With RPBE//rev-vdW-DF2, we obtain for bond cleavage in Mo(NH)(PF3)* yielding MoN(PF3)* and H* on the Mo/N-terminated (001) facet of β-phase Mo2N (remark: the barrier may be far too high, as the path may not begin at the reactant's lowest pose) an Ea from the adsorbed reactant of 1.21 eV. Calculations on P at the fcc Ir Σ9 (221)[1-10] symmetric tilt GB (substitutional solute on the Ir sublattice at the boundary plane, 0.89 nm²/solute) with r2SCAN meta-GGA (remark: this method missed its lab check) yield a dopant or impurity segregation energy, bulk Ir substitutional site as zero (negative if trapped) of -1.52 eV. Calculations on gaseous MnCp(NH2) (name: amido(cyclopentadienyl)manganese) with ωB97M-V without VV10//ωB97X-D3(BJ) (remark: not checked against measurements) yield an average static electronic dipole polarizability of 13.5 Å³. Calculations on the V(SiH3)Cl2 + Cl channel of gas-phase V(SiH3)Cl3 dissociation with r²SCAN-D4//ωB97X-D3(BJ) (remark: not checked against measurements) yield a bond cleavage energy at 0 K of 3.77 eV. Calculations on the surface reaction CH2CHC(O)CHCCHC* + O* ⟶ CHCHC(O)CHCCHC* + OH* on the Ru(0001) slab with harmonic transition-state theory on r²SCAN+rVV10//rev-vdW-DF2 (remark: the same calculation in rev-vdW-DF2 missed its lab check on barriers) yield a log10 of the forward rate constant in s⁻¹ at 200 °C, per site at unit coverages of -3.5, a log10 of the forward rate constant in s⁻¹ at 300 °C, per site at unit coverages of -0.6, a log10 of the forward rate constant in s⁻¹ at 400 °C, per site at unit coverages of 1.5 and a log10 of the reverse rate constant in s⁻¹ at 300 °C, per site at unit coverages of 3.2. Calculations on the gas-phase dissociative ionization e⁻ + AlMe2(OSiMe3) → AlMe(OSiMe3) + CH3⁺ + 2 e⁻ with ωB97M-V//ωB97X-D3(BJ) (remark: not checked against measurements) yield a thermodynamic threshold energy at 0 K of 13.37 eV. With scalar-relativistic r²SCAN, we obtain for the magnesium–gold neutral-atom pair in isolation (most stable electronic state found, E = 0 for the dissociated atoms) (remark: not checked against measurements) a V(r = 2 Å) of -0.860 eV and a V(r = 2.2 Å) of -1.840 eV. Calculations on gaseous C2H3Cl (name: chloroethylene) with CCSD(T)//ωB97X-D3(BJ) (remark: not checked against measurements; the ion is at best metastable) yield an AEA to a weakly bound anionic complex of fragments of -0.11 eV. With r2SCAN meta-GGA, we obtain for a substitutional O impurity at the As site (O(As)) in GaAs (gallium arsenide) a dNN(O–Ga) at q = +1 of 2.03 angstrom, an off-center distance of the O dopant, charge state +1 of 0.47 angstrom, a dNN(O–Ga) at q = 0 of 2.05 angstrom, an off-center distance of the O dopant, charge state 0 of 0.33 angstrom, a dNN(O–Ga) at q = -1 of 1.97 angstrom and an off-center distance of the O dopant, charge state -1 of 0.81 angstrom. With r²SCAN-D4//ωB97X-D3(BJ), we obtain for gaseous SiHEt2 (name: diethylhydridosilicon) (remark: this method's mean absolute error is over its lab check's limit) an electron affinity E(optimized neutral) − E(optimized anion) of 0.89 eV. Calculations on a C atom (in C4H10AlO; bonded to H, O and 2 C) of reacted AlMe2(OiPr) (split into C4H10AlO (on Ni and Si) and CH3 (on Si)) on clean NiSi(010) slab (Miller indices referred to the Pnma cell with b shortest) (areal coverage of 0.44 per square nanometer) with r²SCAN ΔSCF on r²SCAN+rVV10 geometries (remark: its lab check passed, but had no case like this; the thin slab distorts; the surface is metastable, as it has a lower form; other products may be lower) yield a BE(C 1s) relative to the Fermi edge with single-line experimental calibration of 286.84 eV. With r²SCAN+rVV10, we obtain for the reaction CH3* + H* → CH4(g) (recombinative desorption) at two neighbouring top atoms (Ga-CH3 and Ga-H) on otherwise H-covered In0.25Ga0.75N(0001) (H on three top atoms in four, 1.11 nm² cell) (remark: one random arrangement of the alloy) a ZPE correction to Ea of -0.08 eV and a zero-point correction to ΔE_rxn, to the separated products of 0.00 eV. With GGA-PBEsol, we obtain for a substitutional H impurity at the O site (H(O)) in wurtzite beryllium oxide (net charge +1 e) an on-site force constant of H along the softest direction of 3.6 eV/Å², an on-site force constant of H along the intermediate principal axis of 4.1 eV/Å² and an on-site IFC of H (stiffest axis) of 4.1 eV/Å². With HSE06 hybrid DFT, we obtain for K at an interstitial site (K(i)) in alpha-alumina (space group R-3c, rhombohedral) (lowest-energy state along the hop path) (remark: a rival form or path lies close; not checked against measurements) a lowest diagonal component of the elastic dipole tensor in its principal axes, for charge state +1 and a Fermi level at the valence band edge (positive if it swells the crystal) of 32.0 eV, a middle eigenvalue of the elastic dipole tensor, charge state +1, EF at the valence band maximum (positive for lattice expansion) of 36.9 eV and a largest elastic dipole eigenvalue at charge +1, Fermi energy at the valence-band maximum (positive if the lattice expands) of 50.5 eV. Calculations on bis(ethylcyclopentadienyl)ruthenium adsorbed on a full inhibitor layer of methanethiol (bound by MeSH → CH3S* + ½ H2; 6.1 per nm²) on clean (111) surface of copper (1.48 nm² surface unit cell) with transition-state theory on rev-vdW-DF2//r²SCAN+rVV10 (remark: not checked against measurements; with estimated vibrations) yield an Arrhenius E_des for intact molecular desorption at 250 °C of 0.59 eV, a log10 of the rate constant for non-dissociative desorption in s⁻¹ at 150 °C of 11.2 and a log10 of the rate constant for non-dissociative desorption in s⁻¹ at 250 °C of 12.6. With r²SCAN+rVV10 on rev-vdW-DF2 geometries, we obtain for an ordered monolayer of the phosphonic acid C10H6F17O3P (R-PO(OH)2 → RPO3H* + H*, R = 1H,1H,2H,2H-perfluorodecyl, H* on a surface anion) on clean (001) surface of monoclinic HfO2 (packing density 1.9 molecules/nm², 1 per supercell) (remark: not checked against measurements; protons moved, so the layer isn't quite the equation's product; includes a rearrangement of the surface; the reference surface relaxed to a lower form) a reaction energy per molecule relative to the uncoated surface and gas-phase molecules (negative = favorable) of -5.45 eV. Calculations on a threefold-coordinated N with a dangling bond (bonded to two Si and one Ga) near Si3N4/GaN interfaces on polar GaN faces (1.1 Å into the amorphous Si3N4 from interface 1, the Ga face, (0001), of GaN against Si3N4, Fermi level at the VBM of GaN, against H2 molecules) with r2SCAN meta-GGA (remark: one site in one model; not checked against measurements) yield an E_f from the H-passivated site, q = +1 of 1.20 eV, an E_f from the H-passivated site, q = 0 of 1.70 eV and an E_f from the H-passivated site, q = -1 of 2.84 eV. With scalar-relativistic Hartree-Fock, we obtain for the iron–selenium neutral-atom pair in isolation (lowest state found, head-on (180° c.m. scattering), c.m. energies) (remark: not checked against measurements) a r_min(E = 1000 eV) of 0.559 angstrom and a r_min(E = 3000 eV) of 0.3898 angstrom. Calculations on three-coordinate P bonded to three C atoms in place of a dangling-bond Si near the boundary between SiO2 and the ±(0001) faces of 4H-SiC (4H-SiC(0001) Si-face/SiO2, interface no. 1, 0.8 Å on the semiconductor side) with TASK (remark: one site in one model; the same calculation in HSE06 missed its lab check) yield a thermodynamic transition level ε(+1/0) relative to the 4H-SiC valence band maximum of 0.61 eV. With r2SCAN meta-GGA, we obtain for an O atom (bonded to 3 In and 1 Zn; 3.12 Å from the defect) at an O vacancy (charge +2; the missing O was bonded to 3 In and 1 Zn; nearest metals In at 2.4 Å, In at 2.4 Å, In at 2.4 Å, Zn at 2.9 Å and In at 3.2 Å) in amorphous multicomponent oxide with In, Ga and Zn cations in a mole ratio of 3:1:2 (remark: not checked against measurements; a learned potential made the glass; without the cell's charged background, about 0.2 eV higher per unit of positive charge; with the core hole its sign may differ) an initial-state O 1s core-level binding energy shift relative to the O average in the defect-free film of 0.04 eV and an initial-state chemical shift of the O 1s XPS binding energy from the same atom's defect-free value of -0.06 eV. Calculations on HCl adsorbed on α-cristobalite SiO2(101) with 4.9 Si-CH3 per nm² (coverage 0.61 per nm², intact) with rev-vdW-DF2//r²SCAN+rVV10 (remark: not checked against measurements) yield an electronic adsorption energy ΔE_ads, exothermic negative of -0.31 eV. With ωB97X-D3(BJ), we obtain for the gas-phase ligand exchange GaF3 + AlH3 → GaHF2 + AlH2F a ΔrS(298 K, 1 bar) of 19.0 J/(mol K) and a ΣZPE(products) − ΣZPE(reactants) of 3.8 kJ mol⁻¹. With LAK on r²SCAN geometries, we obtain for an O atom (bonded to 3 Ga; 3.32 Å from the defect) at an O vacancy holding one H (charge -1; as H on metal; the missing O was bonded to 3 Ga; nearest metals Ga at 1.5 Å, Ga at 1.7 Å, Ga at 2.2 Å, Ga at 2.9 Å and Ga at 3.4 Å) in amorphous Ga2O3 (remark: such values missed their lab check; a learned potential made the glass; metals trap two of the electrons, and in HSE06 such forms are almost never as stable as charge +1; includes a lasting rearrangement of the glass) a ¹⁷O quadrupole coupling constant (C_Q) of 5.40 MHz. Calculations on wurtzite Al0.67Sc0.33N doped with 16.7% Lu on the cation sites (stress-free, one Al24Sc16Lu8N48 SQS, homogeneous ferroelectric reversal along the path through the layered-hexagonal nonpolar reference) with HSE06 on r²SCAN+rVV10 geometries (remark: not checked against measurements) yield a barrier height for polarization switching of 67.0 meV per formula unit.